Computed values

At the r2SCAN level, TaNb2VN4 (Pmm2) (+1% biaxial strain in the (001) plane) shows a calculated band-gap energy of 0.0 eV.